DFT results

compound; case; method; remark; oxygen-17 quadrupolar coupling C_Q [MHz]; EFG asymmetry parameter η
a-InGaZnO4; "O atom (bonded to 2 Ga and 1 Zn; 3.15 Å from the defect) at interstitial H (charge -1; as H on metal; nearest metals Ga at 1.6 Å, Zn at 1.8 Å, Zn at 2.9 Å, Zn at 3.2 Å and Zn at 3.3 Å)"; DFT (r2SCAN); "such values missed their lab check; a learned potential made the glass; the structure isn't a minimum in HSE06; usually not the lowest form at this charge"; 4.93; 0.60